Computed values

Formula  System  Functional  Remark  Result
Mg/Nb co-substituted Pca2₁ HfO2 (Mg on 6.25% of cation sites, Nb on 12.5% of cation sites)  zero stress, one Hf26Nb4Mg2O64 special quasirandom structure (SQS)  r2SCAN  not checked against measurements  lattice parameter a 5.240 Å; b 5.003 Å; c-axis lattice constant 5.044 Å
B3-type Al0.67Sc0.33N with cation-site occupancies of 8.33% Ca and 8.33% Si  zero stress, one Al24Sc16Si4Ca4N48 special quasirandom structure (SQS)  r²SCAN+rVV10  not checked against measurements  lattice parameter a 4.580 Å